Computed values

## orthorhombic SrPd3O6 (#65), temperature: 300
HSE06 hybrid DFT results
lattice thermal conductivity in its best direction at 300 K by the Boltzmann equation in HSE06: 52.39 W/(m K)
mean lattice thermal conductivity with one isotope of each element at 300 K by the Boltzmann equation in HSE06: 48.24 W/(m K)
share of the heat-carrying phonons' scattering that is by four-phonon collisions at 300 K by the Boltzmann equation in HSE06: 4.9 %
free path beyond which half of the heat is carried at 300 K by the Boltzmann equation in HSE06: 208.5 nm
lattice thermal conductivity along a at 300 K by the Boltzmann equation in HSE06: 42.99 W/(m K)
lattice thermal conductivity along b at 300 K by the Boltzmann equation in HSE06: 43.36 W/(m K)

## orthorhombic ordered Mg0.5Zn0.5O (#33), temperature: 300, mass of: Mg, mass: 65.4
Boltzmann equation in r2SCAN, with Mg's mass set to 65.4 results
share of the lattice thermal conductivity that is tunnelling between modes at 300 K by the Boltzmann equation in r2SCAN, with one element's mass changed: 0.91 %
share of the heat-carrying phonons' scattering that is by four-phonon collisions at 300 K by the Boltzmann equation in r2SCAN, with one element's mass changed: 8.0 %
free path beyond which half of the heat is carried at 300 K by the Boltzmann equation in r2SCAN, with one element's mass changed: 124.2 nm
lattice thermal conductivity along a at 300 K by the Boltzmann equation in r2SCAN, with one element's mass changed: 41.32 W/(m K)
lattice thermal conductivity along b at 300 K by the Boltzmann equation in r2SCAN, with one element's mass changed: 40.11 W/(m K)
lattice thermal conductivity along c at 300 K by the Boltzmann equation in r2SCAN, with one element's mass changed: 44.96 W/(m K)

## orthorhombic Ac2BiTe (#59)
r2SCAN meta-GGA results
density: 8.33 g/cm³
energy above competing phases: 1 meV/atom
cohesive energy: 4.45 eV/atom
states at Fermi level: 0.40 per eV per atom

## B20 RuGe (#198)
r2SCAN meta-GGA results
volume: 14.4 Å³ per atom